{"compound": "ordered HfS0.5Se1.5", "system": "sheet, +3% biaxial strain in its plane", "method": "PBEsol", "electron affinity χ [eV]": 5.1}
{"compound": "Co7Ge2Si2", "space_group": "P3m1", "system": "-1% biaxial strain in the (10-10) plane", "method": "LDA", "density of states N(E) averaged over approximately EF ± 0.4 eV [states/eV per atom]": 1.059, "spin polarization near the Fermi level [%]": -13.17, "largest local magnetic moment (spin contribution) [Bohr magnetons]": 0.550, "elastic strain energy [meV/atom]": 2.298, "mean in-plane normal stress in the tension-positive convention [GPa]": -3.083}
{"compound": "Sc2AlN3", "space_group": "P-3m1", "system": "+0.8% uniaxial strain along [0001]", "method": "GW (G0W0 from PBE)", "theoretical VBM–CBM gap [eV]": 1.4}
{"compound": "ordered Li3OCl0.5Br0.5", "space_group": "P4/mmm", "system": "+2.4% uniaxial strain along [001]", "method": "PBE", "static relative permittivity": 16}
{"compound": "Ga3NSb2", "space_group": "I-4m2", "method": "PBEsol", "density of states N(E) averaged over approximately EF ± 0.2 eV [states/eV per atom]": 0.323}
{"compound": "Hf2ZrNbN4", "space_group": "P2/m", "system": "+2.4% biaxial strain in the (001) plane", "method": "SevenNet-0 (machine-learned potential)", "elastic strain energy [meV/atom]": 10.44, "mean in-plane normal stress in the tension-positive convention [GPa]": 5.821}
{"compound": "NiMn2Zn", "space_group": "P4/mmm", "method": "MACE-MPA-0 (machine-learned potential)", "ΔEf [eV atom⁻¹]": 0.0}
{"compound": "PbO", "space_group": "Pmn21", "method": "LDA", "theoretical VBM–CBM gap [eV]": 1.6, "measured": "PbO (phase not stated): band gap = 2.8 eV"}
{"compound": "Sr6CN2Te", "space_group": "P4/mmm", "method": "PET-OMAD-S (machine-learned potential)", "second-order elastic constant C44 [GPa]": 25.78}
{"compound": "2H-SiC", "space_group": "P63mc", "system": "-1.5% uniaxial strain along [0001], other dimensions held", "method": "Tersoff (force field)", "lowest zone-center optical phonon frequency (negative if imaginary) [cm⁻¹]": 340.6}
{"compound": "ScNb3", "space_group": "P2/m", "system": "-2% uniaxial strain along [100]", "method": "PBEsol", "longest Nb–X distance (X = first-shell neighbor) [Å]": 3.538, "mean ε_trans [%]": 0.775}
{"compound": "corundum V2O3", "space_group": "R-3c", "system": "-1% biaxial strain in the (10-10) plane", "method": "r2SCAN", "theoretical VBM–CBM gap [eV]": 0.0, "measured": "unstrained V2O3 (phase not stated): band gap = 0.66 eV (low-temperature insulating phase)"}
{"compound": "ordered Cd0.5Zn0.5O", "space_group": "P-4m2", "system": "-0.75% uniaxial strain along [100]", "method": "PET-MAD-S 1.6 (machine-learned potential)", "remark": "without LO-TO splitting", "highest phonon wavenumber at q = 0 (without LO–TO splitting) [cm⁻¹]": 507}
{"compound": "Zn2Cd3Sn3O8", "space_group": "C2", "method": "PBEsol", "ΔEf [eV atom⁻¹]": -1.1}
{"compound": "Co4B3", "space_group": "C2/c", "method": "PBEsol", "lattice constant a [Å]": 6.241, "b lattice parameter [Å]": 4.845, "lattice constant c [Å]": 7.565, "ρ_calc [g/cm³]": 7.925, "average nearest-neighbor distance ⟨dNN⟩ [Å]": 1.946, "β angle of the conventional unit cell [degrees]": 100.8}
{"compound": "TiSSe", "space_group": "P-3m1", "system": "on the lattice of MoSSe", "method": "PBE+D3(BJ)", "average nearest-neighbor distance ⟨dNN⟩ [Å]": 2.429, "mean distance between the titanium site and the 6 closest atoms [Å]": 2.459}